Compound; Symmetry; Method; States at the Fermi level [per eV per atom]
SSe₃Te₃Y₈; No. 166; r2SCAN+rVV10; 0.33